According to DFT-PBEsol, rock-salt SrO with 2 Mg for Sr in 16 formula units (one quasi-random cell, stress-free, space group Cm, pseudocubic axes a ≤ b ≤ c) (remark: not checked against measurements; includes local shifts around the defects) has a mean polar displacement Δ_Sr along a of 0.014 Å, an average polar displacement of Sr along b of 0.037 Å and a mean polar displacement Δ_Sr along c of 0.037 Å.